| Formula | Space group | System | Functional | Remark | Result |
|---|---|---|---|---|---|
| gas-phase dissociation Ru(EtCp)(dmpd) → Ru(dmpd) + EtCp | - | dmpd: 2,4-dimethylpentadienyl | r2SCAN-D4//ωB97X-D3(BJ) | not checked against measurements | dissociation energy at 0 K 5.20 eV |
| Al3Sc | Pm-3m | S trapped at a vacancy of Sc | r2SCAN+rVV10 on rescaled r2SCAN geometries | not checked against measurements | log₁₀(N_vac/N_host) for a trapped S fraction of 0.5 at T = 100 °C -24.9; log₁₀(N_vac/N_host) for a trapped S fraction of 0.5 at T = 400 °C -14.0; log₁₀(N_vac/N_host) for a trapped S fraction of 0.5 at T = 800 °C -8.9 |
| electron-impact polar dissociation of Mg(OAc) gas to OAc⁻ + Mg⁺ | - | - | B2GP-PLYP-D3(BJ)//ωB97X-D3(BJ) | not checked against measurements | thermochemical reaction threshold ΔE(0 K) 8.01 eV |
| FNO adsorption complex on clean Cu(111) | - | coverage 1.14 per nm², reacted: split into F (on Cu) and NO (on Cu), 1 F-N bond opened | r2SCAN+rVV10 | - | net Bader charge on the adsorbate's original atoms -1.27 e; work function change upon adsorption 0.33 eV |
| amorphous SiO2 with an areal OH density of 4.1 groups/nm² | - | reaction O-H* + (O)2GaMe* → (O)3Ga* + CH4 (later ligand exchange; following O-H* + GaMe3 → O-GaMe2* + CH4 and then O-H* + O-GaMe2* → (O)2GaMe* + CH4; the grafted Ga is bonded to two O of the surface), 1.45 nm² supercell | rev-vdW-DF2//r2SCAN+rVV10 | not checked against measurements; may be largely strain; one patch of a glass that a learned potential made | reaction energy to the separated products 1.37 eV; ΔEr to the adsorbed product state, prior to desorption 1.19 eV; E_des (product) 0.18 eV |
| β-Si3N4(10-10) with 4.5 NH2 and 4.5 NH per nm² | - | etch step (*N)3Si(NH2) + HF(g) + HF(g) → (*N)2SiF(NH2) + *NH + HF(g) (HF breaking the Si-N back bond, with a second HF as the proton's relay), 1.32 nm² cell | rev-vdW-DF2//r2SCAN+rVV10 | not checked against measurements; a lower adsorbed state, with the proton already passed, may exist; a proton is already shared or passed in the adsorbed state | coadsorption energy E_coads of both reactant molecules (negative = bound) -1.91 eV |
| uncovered (0001) face of ruthenium | - | surface Ru atom (bonded to 9 Ru, and to Ga and Cl of the adsorbate; 0.1 Å above the adsorbate-free surface's top heavy atom; one of 3 alike) beside intact adsorbed GaCl3, coverage 0.99 × 10¹⁴ cm⁻² | RPBE ΔSCF on r2SCAN+rVV10 geometries | its lab check passed, but had no case like this; at best metastable, as a reacted form is lower | Ru 3d5/2 core-electron binding energy (CEBE) from EF on a scale anchored to one measured line 279.67 eV; ΔEB(Ru 3d5/2) relative to the substrate line -0.32 eV |
| reaction of [In(H2O)6]³⁺ with C2H6O2 in water to yield [In(C2H6O2)(H2O)5]³⁺ and H2O | - | ligand, in any protonation state: ethylene glycol | ωB97M-V/C-PCM//B3LYP-D4 with no outer waters | the same calculation in ωB97M-V/SMD missed its lab check | log stability constant (log₁₀ K) at 25 °C -0.3 |
| Bi on Cl's site in free-standing monolayer BiOCl | - | - | rev-vdW-DF2 | a further charge may be stable | favored charge state with the Fermi energy at the gap centre 2 e |
| a-SiN:H with 20 at.% H (Si44N62H26 model) | - | reaction Si-N + H2S → Si-SH + H-N of one molecule with one Si-N bond, at one 1.79 Å bond picked for a low transition state, for a low product and as typical, with the attacked Si bonded to 1 H and 3 N, and the leaving N to 1 H and 2 Si at angles of 109° and 136° to the bond | transition-state theory on r2SCAN+rVV10 | not checked against measurements; the glass is a bond-switching model; no tunnelling or back reaction | log10 prefactor (s⁻¹, incl. ZPE term, 25 °C) 13.7; log₁₀ k (k in s⁻¹, from the reactant complex, 400 °C) 11.8; log10 prefactor (s⁻¹, incl. ZPE term, 400 °C) 13.1; log₁₀ k (k in s⁻¹, from the reactant complex, 900 °C) 12.2; log10 prefactor (s⁻¹, incl. ZPE term, 900 °C) 13.0 |
| monoclinic (P21/c) HfO2 with Lu on 3.12% of the cation sites and Nb on 3.12% of the cation sites | - | stress-free, one quasi-random Hf30LuNbO64 cell | PBEsol | not checked against measurements | ε∞ (mean) 5.01 |
| fluorinated β-Ga2O3(010) with 11.6 F/nm² | - | ligand transfer F* + BCl3 → Cl* + BFCl2, which hands Cl to a top Ga atom (originally bonded to 3 F and 2 O; already with 2 Cl in place of as many F), 1.37 nm² supercell | ωB97M-V//r2SCAN+rVV10 | not checked against measurements; the ligand ends on another atom; the surface is metastable, as it has a lower form | net reaction energy including product desorption, relative to the separated reactants -1.00 eV |
| bare α-Al2O3(0001) | - | Br atom (bonded to Al of the surface) of reacted SiBr4 (split into Br3Si (on Al and O) and Br (on Al)), coverage 0.73 per nm² | r2SCAN on r2SCAN+rVV10 geometries | other products may be lower | ground-state q_Bader(Br) -0.83 e; atoms-in-molecules (AIM) charge on Br with the core vacancy present and its charge counted 0.04 e; number of electrons gained by the adsorbate on core-hole formation from Bader analysis, which overestimates the charge transfer 0.14 |
| gas-phase ion-pair formation e⁻ + ZnMePh → ZnMe⁺ + Ph⁻ + e⁻ | - | - | ωB97M-V//ωB97X-D3(BJ) | not checked against measurements | thermochemical reaction threshold ΔE(0 K) 9.69 eV |
| low-density amorphous InGaZnO4 (5.53 g/cm³) with one O atom replaced by F | - | - | HSE06 | a learned potential made the glass; not checked against measurements | O vacancy filling energy standard deviation across sites (½F2 as the source, initial charge 0, final charge +1, Fermi energy at the CBM) 0.31 eV; O vacancy filling energy standard deviation across sites (½F2 as the source, initial charge +2, final charge +1, Fermi energy at the CBM) 0.45 eV |
| 1/2[1 -1 1](3 1 0) antiphase boundary in CsCl-type RuAl | - | - | PBEsol + Landauer transport | the same calculation in r2SCAN missed its lab check on pure metals' clean boundaries | specific resistance (resistance × area) 2.14 fΩ m²; 1 − T̄ (T̄ = mean electron transmission probability) 73.8 %; Landauer conductance per unit area 0.3458 ×10¹⁵ S/m² |
| monoclinic HfO2 | P2_1/c, #14 | Ti–O complex (Ti_Hf–O_i), charge 0, on the O site with 3 Hf at 2.04 to 2.14 Å, atom: O with 1 O at 1.49 Å and 2 Hf at 2.16 to 2.17 Å, part of the defect | HSE06 ΔSCF on r2SCAN geometries | such values missed their lab check | O 1s XPS chemical shift vs. the mean of all oxygen sites in the defect-free crystal 1.99 eV |
| reaction in water of the OH⁻ anion with the silicon nitride model compound Si(NH2)3-NHSi(NH2)3 to break the Si–N bond | - | associative pathway, 3 additional explicit waters, etchant concentration 1 mol/L | ωB97M-V/SMD//B3LYP-D4 | this method missed its lab check | reactant-complex free energy at 25 °C, referenced to the free reactants 25.4 kJ/mol; ΔG of TS1 for Si-O bond formation at 25 °C with respect to the separate reactants 72.2 kJ/mol; ΔG of the first intermediate (adduct) vs. separated reactants at 25 °C 47.0 kJ/mol; relative free energy at 25 °C of the adduct formed as the second intermediate, with the sum of the isolated reactants set to zero 21.4 kJ/mol; G(TS3, H transfer) − G(isolated reactants) at 25 °C 58.2 kJ/mol; Int3 adduct free energy vs. free reactants (25 °C) 57.8 kJ/mol |
| clean (110) facet of W | - | reaction MoF6 → MoF5* + F* at a full inhibitor layer of butanethiol (bound by BuSH → C4H9* + S* + ½ H2; 2.7 per nm²), 1.48 nm² supercell, gas pressure 10 Pa | transition-state theory on rev-vdW-DF2//r2SCAN+rVV10 | not checked against measurements; a higher saddle may lie on the way; an unconfirmed saddle; its electronic state is in doubt; the inhibitors move aside, over an unknown barrier; the product can fall back, so it assumes a further step that takes 1 s; with estimated vibrations | log10 of the net rate per site in s⁻¹ at 250 °C, ignoring competing reactions 3.4; log10 of the net rate per site in s⁻¹ at 400 °C, ignoring competing reactions 1.5; log10 of the net rate per site in s⁻¹ at 550 °C, ignoring competing reactions -1.0 |
| a bilayer of α-In2Se3-type Ga2S3 (fourfold side down) with its upper layer shifted 1/6 of the cell's long diagonal from AbBcA AcCbA stacking | - | sites lettered from the bottom, anions in capitals, AbBcA BaAcB is at 1/3 | r2SCAN+rVV10 | not checked against measurements | energy relative to AbBcA BaAcB stacking 39.77 meV per unit cell; vdW gap d_vdW (atomic plane to atomic plane) 3.436 angstrom; electrostatic potential offset between vacuum plateaus (top minus bottom) -3113.9 mV |
| clean TiN(100) surface with an adsorbed Ti_5 cluster | - | minimum-energy piled-up or vertical arrangement | r2SCAN+rVV10 | - | shortest Ti-Ti distance in the cluster 2.41 angstrom; shortest distance to a surface N atom 1.94 angstrom; cluster net charge from Bader analysis 1.49 e; total Hirshfeld spin moment of the cluster 0.0 Bohr magnetons; adhesion energy of the cluster to the support, without cluster relaxation energy (positive = attractive) 10.73 eV |
| reaction 4/3 RhAl(s) + Rh(CH2CHCH2)(CO)2(g) → 2/3 Al2O3(s) + 7/3 Rh(s) + 15/4 C(s) + 5/4 CH4(g) | - | - | r2SCAN+rVV10//rev-vdW-DF2 | this method missed its lab check, putting depositions too far uphill | electronic energy of reaction -7.45 eV; reaction free energy ΔG(T = 200 °C, pi = 1 bar for each gas) -6.85 eV; reaction free energy ΔG(T = 300 °C, pi = 1 bar for each gas) -6.73 eV; reaction free energy ΔG(T = 400 °C, pi = 1 bar for each gas) -6.60 eV |
| a-InZnO (In:Zn = 5:1) | - | In atom (bonded to 6 O; 3.74 Å from the defect) at interstitial H (charge -1; as a hydroxyl; nearest metals Zn at 2.4 Å, Zn at 2.5 Å, In at 2.7 Å, In at 2.7 Å and In at 3.5 Å) | LAK on r2SCAN geometries | such values missed their lab check, which had only other elements; a learned potential made the glass; it may ionize in a larger cell; metals trap two of the electrons, and in HSE06 such forms are almost never as stable as charge +1; includes a lasting rearrangement of the glass | C_Q(¹¹⁵In) 174 MHz |
| gaseous InFCl2 | - | name: dichlorofluoroindium | ωB97M-V//ωB97X-D3(BJ) | - | energy of the relaxed cation relative to the cation at the neutral geometry -0.84 eV; change in anion energy upon geometry optimization from the neutral structure -1.27 eV |
| pseudomorphic Nb film on Ir(111) | - | - | rev-vdW-DF2 | the same calculation in r2SCAN+rVV10 missed its lab check on wetting; the program warned about an electronic state | first-layer binding energy per atom with respect to isolated gas-phase atoms (positive if bound) 7.51 eV |
| amorphous In-Ga-Zn-O (In:Ga:Zn = 5:1:6) | - | Zn atom (bonded to 3 O; to 4 O without the defect; 2.31 Å from the defect) at an O vacancy holding one H (charge -1; as H on metal; the missing O was bonded to 1 In, 1 Ga and 2 Zn; nearest metals Zn at 2.0 Å, In at 2.1 Å, Zn at 2.3 Å, Ga at 2.4 Å and Zn at 2.9 Å) | r2SCAN | such values missed their lab check; a learned potential made the glass; it may ionize in a larger cell; metals trap two of the electrons, and in HSE06 such forms are almost never as stable as charge +1 | electric quadrupole interaction constant C_Q(⁶⁷Zn) 53.9 MHz; asymmetry parameter of the nuclear quadrupole interaction 0.04 |
| gaseous HfI(NMe2) | - | name: (dimethylamido)iodohafnium | ωB97M-V without VV10//ωB97X-D3(BJ) | - | μ_tot 3.61 D |
| (0001)-oriented wurtzite Al0.67Sc0.33N between short-circuited titanium-terminated TiN(111) electrodes | - | 8 cation planes thick, ordered alloy with zigzag chains of the rarer cation, rock-salt TiN strained to fit the film, abrupt single-domain model, with 2/3 N added for each outermost cation at its top interface, polarized away from the top interface | LDA on r2SCAN+rVV10 geometries | not checked against measurements; the electrode is strained by up to 5.6%; an electrode reconstructed | ΔΦBn (top interface, vs. stoichiometric interface) 1.06 eV |
| SiO2/Si0.75Ge0.25(110) strained to Si | - | O atom (bonded to 1 H at 0.96 Å and 1 Si at 1.61 Å with an angle of 123°; 5.7 Å into the amorphous SiO2 from the interface) in a stack | PBEsol ΔSCF on HSE06 geometries | atoms' shifts narrowly missed their lab check; one small model of the interface | O 1s core-electron binding energy shift (ΔCEBE), with the a-SiO2 interior average set to zero 0.25 eV; initial-state O 1s core-level shift with respect to the average line position inside the a-SiO2 -0.26 eV; final-state contribution to the O 1s core-level shift relative to the mean line inside the amorphous SiO2 0.51 eV |
| helium–nitrogen neutral-atom pair in isolation | - | zero of energy at infinitely separated atoms, lowest electronic state obtained | scalar-relativistic CCSD(T) | not checked against measurements | V(r = 2 Å) 0.267 eV; V(r = 2.2 Å) 0.119 eV; V(r = 2.4 Å) 0.051 eV; V(r = 2.6 Å) 0.020 eV |
| defect-pyrochlore polymorph of BiScO3 | - | fully relaxed | PBEsol | not checked against measurements; the defect-pyrochlore cell is partly reconstructed; the defect-pyrochlore cell's phonons weren't tested | ΔE vs. perovskite 561.9 meV per formula unit |
| AlNi | Pm-3m, #221 | Ni-site Co | r2SCAN | not checked against measurements; it's magnetic in only some functionals | formation energy relative to the most stable Co site in the extreme Ni-rich limit, where a native defect has zero formation energy 0.00 eV; formation energy relative to the most stable Co site in the extreme Al-rich limit, where a native defect has zero formation energy 0.00 eV; defect formation energy relative to the lowest-energy Co site, with chemical potentials halfway between their extremes 0.00 eV |